Formula  Symmetry  measured  Functional  Result
NaCoHfS3  P21/m  -  r2SCAN shifted to the HSE06 gap  static index of refraction (electronic only) 3.00; clamped-ion dielectric permittivity ε(∞) 9.02; refractive index at 589 nm 2.49; birefringence in the long-wavelength limit 0.972; birefringence (λ = 589 nm) 0.607; direct absorption edge (α = 1 μm⁻¹) 1.20 eV
BiMgAtO6  P312, no. 149  -  r2SCAN shifted to the HSE06 gap + SOC  static index of refraction (electronic only) 2.58; clamped-ion dielectric permittivity ε(∞) 6.63; refractive index at 589 nm 2.48; birefringence in the long-wavelength limit 0.034; birefringence (λ = 589 nm) 0.167; direct absorption edge (α = 1 μm⁻¹) 1.08 eV
Sr4BiO(PO4)3  P21/m, no. 11  -  r2SCAN shifted to the HSE06 gap  static index of refraction (electronic only) 1.75; clamped-ion dielectric permittivity ε(∞) 3.06; refractive index at 589 nm 1.77; birefringence in the long-wavelength limit 0.036; birefringence (λ = 589 nm) 0.039; reciprocal dispersive power 48
RbLaBe2F8  R-3, no. 148  -  r2SCAN shifted to the HSE06 gap  static index of refraction (electronic only) 1.40; clamped-ion dielectric permittivity ε(∞) 1.97; refractive index at 589 nm 1.41; birefringence in the long-wavelength limit 0.000; birefringence (λ = 589 nm) 0.000; reciprocal dispersive power 130
BaMg(SO4)2  R-3, no. 148  -  r2SCAN shifted to the HSE06 gap  static index of refraction (electronic only) 1.64; clamped-ion dielectric permittivity ε(∞) 2.70; refractive index at 589 nm 1.66; birefringence in the long-wavelength limit 0.021; birefringence (λ = 589 nm) 0.022; reciprocal dispersive power 83
NaVCl2F4  C2/m, no. 12  -  r2SCAN shifted to the HSE06 gap  static index of refraction (electronic only) 1.83; clamped-ion dielectric permittivity ε(∞) 3.34; refractive index at 589 nm 2.07; birefringence in the long-wavelength limit 0.538; birefringence (λ = 589 nm) 0.943; direct absorption edge (α = 1 μm⁻¹) 2.63 eV
TaO2At  Cmcm  -  r2SCAN+rVV10 shifted to the HSE06 gap  static index of refraction (electronic only) 2.69; clamped-ion dielectric permittivity ε(∞) 7.25; refractive index at 589 nm 2.78; birefringence in the long-wavelength limit 0.049; birefringence (λ = 589 nm) 0.847; direct absorption edge (α = 1 μm⁻¹) 1.43 eV
LiFeAlH6  P63, no. 173  -  r2SCAN shifted to the HSE06 gap  static index of refraction (electronic only) 1.97; clamped-ion dielectric permittivity ε(∞) 3.90; refractive index at 589 nm 2.02; birefringence in the long-wavelength limit 0.183; birefringence (λ = 589 nm) 0.207; reciprocal dispersive power 27
Ra2La2MnW2O12  R-3m  -  r2SCAN+U shifted to the HSE06 gap  static index of refraction (electronic only) 2.19; clamped-ion dielectric permittivity ε(∞) 4.78; refractive index at 589 nm 2.29; birefringence in the long-wavelength limit 0.080; birefringence (λ = 589 nm) 0.121; direct absorption edge (α = 1 μm⁻¹) 2.73 eV
beta-Mn2GeO4  -  Mn2GeO4 (high-pressure form, orthorhombic, Pbam): refractive index 2.04 (mean index)  r2SCAN+U shifted to the HSE06 gap  static index of refraction (electronic only) 1.96; clamped-ion dielectric permittivity ε(∞) 3.85; refractive index at 589 nm 2.02; birefringence in the long-wavelength limit 0.029; birefringence (λ = 589 nm) 0.036; direct absorption edge (α = 1 μm⁻¹) 3.30 eV
Ba2NiIrO6  Fm-3m, no. 225  -  r2SCAN+U shifted to the HSE06 gap  static index of refraction (electronic only) 2.53; clamped-ion dielectric permittivity ε(∞) 6.41; refractive index at 589 nm 3.21; direct absorption edge (α = 1 μm⁻¹) 2.07 eV; calculated absorption edge offset above Eg 0.13 eV; direct absorption edge (α = 10 μm⁻¹) 2.38 eV
Cs2TiI2Br4  I4/mmm, no. 139  -  r2SCAN+rVV10 shifted to the HSE06 gap  static index of refraction (electronic only) 2.12; clamped-ion dielectric permittivity ε(∞) 4.50; refractive index at 589 nm 2.45; birefringence in the long-wavelength limit 0.103; birefringence (λ = 589 nm) 0.203; direct absorption edge (α = 1 μm⁻¹) 2.25 eV
Bi2Cu(SeO3)4  P21/c, no. 14  -  r2SCAN shifted to the HSE06 gap  static index of refraction (electronic only) 1.94; clamped-ion dielectric permittivity ε(∞) 3.76; refractive index at 589 nm 1.98; birefringence in the long-wavelength limit 0.072; birefringence (λ = 589 nm) 0.079; reciprocal dispersive power 32
Rb2Ga2O(OH)6  Aea2, no. 41  -  r2SCAN shifted to the HSE06 gap  static index of refraction (electronic only) 1.56; clamped-ion dielectric permittivity ε(∞) 2.42; refractive index at 589 nm 1.57; birefringence in the long-wavelength limit 0.010; birefringence (λ = 589 nm) 0.010; reciprocal dispersive power 59
MnSbS2Br  C2/m, no. 12  -  r2SCAN+rVV10 shifted to the HSE06 gap  static index of refraction (electronic only) 2.81; clamped-ion dielectric permittivity ε(∞) 7.91; refractive index at 589 nm 3.11; birefringence in the long-wavelength limit 0.323; birefringence (λ = 589 nm) 0.458; direct absorption edge (α = 1 μm⁻¹) 2.70 eV
SrPb3F8  I4/mmm, no. 139  -  r2SCAN shifted to the HSE06 gap  static index of refraction (electronic only) 1.72; clamped-ion dielectric permittivity ε(∞) 2.97; refractive index at 589 nm 1.75; birefringence in the long-wavelength limit 0.000; birefringence (λ = 589 nm) 0.000; reciprocal dispersive power 40
Fr2Cu2HfSe4  C222, no. 21  -  r2SCAN+rVV10 shifted to the HSE06 gap  static index of refraction (electronic only) 2.33; clamped-ion dielectric permittivity ε(∞) 5.42; refractive index at 589 nm 2.47; birefringence in the long-wavelength limit 0.114; birefringence (λ = 589 nm) 0.145; reciprocal dispersive power 12
K2BiScTe4  P2/m, no. 10  -  r2SCAN shifted to the HSE06 gap + SOC  static index of refraction (electronic only) 3.10; clamped-ion dielectric permittivity ε(∞) 9.61; refractive index at 589 nm 4.03; birefringence in the long-wavelength limit 0.533; birefringence (λ = 589 nm) 1.633; direct absorption edge (α = 1 μm⁻¹) 1.50 eV
RbK2CuF6  P21/c, no. 14  -  r2SCAN shifted to the HSE06 gap  static index of refraction (electronic only) 1.48; clamped-ion dielectric permittivity ε(∞) 2.20; refractive index at 589 nm 1.50; birefringence in the long-wavelength limit 0.008; birefringence (λ = 589 nm) 0.009; reciprocal dispersive power 32
Zr2Ni2InSb  Pm, no. 6  -  r2SCAN shifted to the HSE06 gap + SOC  static index of refraction (electronic only) 4.77; clamped-ion dielectric permittivity ε(∞) 22.8; refractive index at 589 nm 4.54; birefringence in the long-wavelength limit 0.046; birefringence (λ = 589 nm) 0.215; direct absorption edge (α = 1 μm⁻¹) 0.52 eV
NaAg2PSe4  I-42m, no. 121  -  r2SCAN+rVV10 shifted to the HSE06 gap  static index of refraction (electronic only) 2.57; clamped-ion dielectric permittivity ε(∞) 6.62; refractive index at 589 nm 2.87; birefringence in the long-wavelength limit 0.203; birefringence (λ = 589 nm) 0.233; direct absorption edge (α = 1 μm⁻¹) 2.43 eV
stannite Cu2ZnSiTe4  I-42m, no. 121  -  r2SCAN+rVV10 shifted to the HSE06 gap  static index of refraction (electronic only) 3.16; clamped-ion dielectric permittivity ε(∞) 9.98; refractive index at 589 nm 3.53; birefringence in the long-wavelength limit 0.122; birefringence (λ = 589 nm) 0.508; direct absorption edge (α = 1 μm⁻¹) 1.22 eV
Na2MgSn2S6  C2/m, no. 12  -  r2SCAN shifted to the HSE06 gap  static index of refraction (electronic only) 2.32; clamped-ion dielectric permittivity ε(∞) 5.37; refractive index at 589 nm 2.45; birefringence in the long-wavelength limit 0.148; birefringence (λ = 589 nm) 0.193; reciprocal dispersive power 13
C15H12N4O4  P-1, no. 2  -  r2SCAN+rVV10 shifted to the HSE06 gap  static index of refraction (electronic only) 1.83; clamped-ion dielectric permittivity ε(∞) 3.36; refractive index at 589 nm 1.89; birefringence in the long-wavelength limit 0.507; birefringence (λ = 589 nm) 0.578; reciprocal dispersive power 18
CsZnNpS3  Cmcm, no. 63  -  r2SCAN+rVV10 shifted to the HSE06 gap  static index of refraction (electronic only) 2.28; clamped-ion dielectric permittivity ε(∞) 5.22; refractive index at 589 nm 2.44; birefringence in the long-wavelength limit 0.339; birefringence (λ = 589 nm) 0.448; direct absorption edge (α = 1 μm⁻¹) 1.76 eV
Sr2CdPuO6  P21/c, no. 14  -  r2SCAN shifted to the HSE06 gap  static index of refraction (electronic only) 2.07; clamped-ion dielectric permittivity ε(∞) 4.29; refractive index at 589 nm 2.14; birefringence in the long-wavelength limit 0.026; birefringence (λ = 589 nm) 0.037; direct absorption edge (α = 1 μm⁻¹) 2.77 eV
Tl2TeS3  Pnma  -  r2SCAN+rVV10 shifted to the HSE06 gap  static index of refraction (electronic only) 3.04; clamped-ion dielectric permittivity ε(∞) 9.25; refractive index at 589 nm 3.73; birefringence in the long-wavelength limit 0.292; birefringence (λ = 589 nm) 0.466; direct absorption edge (α = 1 μm⁻¹) 1.96 eV
Cs2Cu2MgBr6  C2/m, no. 12  -  r2SCAN+rVV10 shifted to the HSE06 gap  static index of refraction (electronic only) 1.87; clamped-ion dielectric permittivity ε(∞) 3.48; refractive index at 589 nm 1.92; birefringence in the long-wavelength limit 0.058; birefringence (λ = 589 nm) 0.069; reciprocal dispersive power 17
K2MgO2  Ibam, no. 72  -  r2SCAN shifted to the HSE06 gap  static index of refraction (electronic only) 1.64; clamped-ion dielectric permittivity ε(∞) 2.70; refractive index at 589 nm 1.67; birefringence in the long-wavelength limit 0.021; birefringence (λ = 589 nm) 0.024; reciprocal dispersive power 35
C14H18Cl2N2S2  P21/c, no. 14  -  r2SCAN+rVV10 shifted to the HSE06 gap  static index of refraction (electronic only) 1.76; clamped-ion dielectric permittivity ε(∞) 3.09; refractive index at 589 nm 1.80; birefringence in the long-wavelength limit 0.213; birefringence (λ = 589 nm) 0.246; reciprocal dispersive power 22
KAuF4  I4/mcm, no. 140  -  r2SCAN shifted to the HSE06 gap  static index of refraction (electronic only) 1.57; clamped-ion dielectric permittivity ε(∞) 2.46; refractive index at 589 nm 1.58; birefringence in the long-wavelength limit 0.085; birefringence (λ = 589 nm) 0.092; reciprocal dispersive power 47
CsHgAsSe3  P21/c, no. 14  -  r2SCAN+rVV10 shifted to the HSE06 gap  static index of refraction (electronic only) 2.53; clamped-ion dielectric permittivity ε(∞) 6.40; refractive index at 589 nm 2.84; birefringence in the long-wavelength limit 0.217; birefringence (λ = 589 nm) 0.251; direct absorption edge (α = 1 μm⁻¹) 2.41 eV